| compound | space group | case | functional | remark | result |
|---|---|---|---|---|---|
| HfO2 | Pca21 | Al on Hf's site next to Y on Hf's site, in its lowest form at each charge | DFT-HSE06 | not checked against measurements | lowest principal value of the elastic dipole (positive if it expands the crystal) (charge 0) 4.7 eV; middle principal value of the elastic dipole (positive if it expands the crystal) (charge 0) 11.2 eV; highest principal value of the elastic dipole (positive if it expands the crystal) (charge 0) 12.4 eV |
| α-quartz SiO$_{2}$ | - | Ge–O complex (Ge$_{\mathrm{Si}}$–O$_{\mathrm{i}}$), in its lowest form at each charge | DD-r2SCAN | not checked against measurements | lowest principal value of the elastic dipole (positive if it expands the crystal) (charge 0) -0.6 eV; middle principal value of the elastic dipole (positive if it expands the crystal) (charge 0) 2.0 eV; highest principal value of the elastic dipole (positive if it expands the crystal) (charge 0) 11.4 eV |
| 4H-SiC | P63mc | Si on C's site next to a vacancy of C, in its lowest form at each charge | DFT-HSE06 | not checked against measurements | lowest principal value of the elastic dipole (positive if it expands the crystal) (charge +2, Fermi level at the valence band top) 12.8 eV; middle principal value of the elastic dipole (positive if it expands the crystal) (charge +2, Fermi level at the valence band top) 21.9 eV; highest principal value of the elastic dipole (positive if it expands the crystal) (charge +2, Fermi level at the valence band top) 26.7 eV |
| HfZrO$_{4}$ | Pc | C–La complex (C$_{\mathrm{O}}$–La$_{\mathrm{Hf}}$), an ordered alloy, in its lowest form at each charge | DFT-HSE06 | not checked against measurements | lowest principal value of the elastic dipole (positive if it expands the crystal) (charge -1, Fermi level at the valence band top) 14.8 eV; middle principal value of the elastic dipole (positive if it expands the crystal) (charge -1, Fermi level at the valence band top) 19.8 eV; highest principal value of the elastic dipole (positive if it expands the crystal) (charge -1, Fermi level at the valence band top) 33.1 eV |
| sinoite (Si$_{2}$N$_{2}$O) | - | B–C complex (B$_{\mathrm{Si}}$–C$_{\mathrm{N}}$), in its lowest form at each charge | DFT-r2SCAN | not checked against measurements | lowest principal value of the elastic dipole (positive if it expands the crystal) (charge 0) -24.3 eV; middle principal value of the elastic dipole (positive if it expands the crystal) (charge 0) -5.1 eV; highest principal value of the elastic dipole (positive if it expands the crystal) (charge 0) 3.3 eV |
| rhombohedral LaAlO$_{3}$ | - | interstitial Ca, in the lowest form on its migration path | DFT-PBEsol | rough, as the host's stress is far from linear; a rival form or path lies close; not checked against measurements | lowest principal value of the elastic dipole (positive if it expands the crystal) (charge +2, Fermi level at the valence band top) 21.0 eV; middle principal value of the elastic dipole (positive if it expands the crystal) (charge +2, Fermi level at the valence band top) 26.8 eV; highest principal value of the elastic dipole (positive if it expands the crystal) (charge +2, Fermi level at the valence band top) 42.0 eV |
| β-Ga$_{2}$O$_{3}$ | C2/m | Mg–S complex (Mg$_{\mathrm{Ga}}$–S$_{\mathrm{O}}$), in its lowest form at each charge | DD-r2SCAN | the pair may not be bound; not checked against measurements | lowest principal value of the elastic dipole (positive if it expands the crystal) (charge -1, Fermi level at the valence band top) 13.5 eV; middle principal value of the elastic dipole (positive if it expands the crystal) (charge -1, Fermi level at the valence band top) 17.0 eV; highest principal value of the elastic dipole (positive if it expands the crystal) (charge -1, Fermi level at the valence band top) 22.5 eV |
| baddeleyite (ZrO$_{2}$) | - | Cl–Sr complex (Cl$_{\mathrm{O}}$–Sr$_{\mathrm{Zr}}$), in its lowest form at each charge | DFT-HSE06 | the supercell may bias an open shell's anisotropy; unreliable, as a carrier is only weakly bound; not checked against measurements | lowest principal value of the elastic dipole (positive if it expands the crystal) (charge -2, Fermi level at the valence band top) 11.7 eV; middle principal value of the elastic dipole (positive if it expands the crystal) (charge -2, Fermi level at the valence band top) 28.9 eV; highest principal value of the elastic dipole (positive if it expands the crystal) (charge -2, Fermi level at the valence band top) 38.2 eV |
| GaN | - | Ca–Sn complex (Ca$_{\mathrm{Ga}}$–Sn$_{\mathrm{Ga}}$), in its lowest form at each charge | DFT-HSE06 | not checked against measurements | lowest principal value of the elastic dipole (positive if it expands the crystal) (charge +1, Fermi level at the valence band top) 16.8 eV; middle principal value of the elastic dipole (positive if it expands the crystal) (charge +1, Fermi level at the valence band top) 24.2 eV; highest principal value of the elastic dipole (positive if it expands the crystal) (charge +1, Fermi level at the valence band top) 24.6 eV |
| alpha-Al$_{2}$O$_{3}$ | - | interstitial Pd, in the lowest form on its migration path | DFT-HSE06 | the supercell may bias an open shell's anisotropy; not checked against measurements | lowest principal value of the elastic dipole (positive if it expands the crystal) (charge +2, Fermi level at the valence band top) 18.8 eV; middle principal value of the elastic dipole (positive if it expands the crystal) (charge +2, Fermi level at the valence band top) 18.8 eV; highest principal value of the elastic dipole (positive if it expands the crystal) (charge +2, Fermi level at the valence band top) 45.8 eV |
| AlN | - | Y–vacancy complex (Y$_{\mathrm{Al}}$–v$_{\mathrm{N}}$), in its lowest form at each charge | DFT-r2SCAN | not checked against measurements | lowest principal value of the elastic dipole (positive if it expands the crystal) (charge +1, Fermi level at the valence band top) 8.5 eV; middle principal value of the elastic dipole (positive if it expands the crystal) (charge +1, Fermi level at the valence band top) 12.0 eV; highest principal value of the elastic dipole (positive if it expands the crystal) (charge +1, Fermi level at the valence band top) 16.0 eV |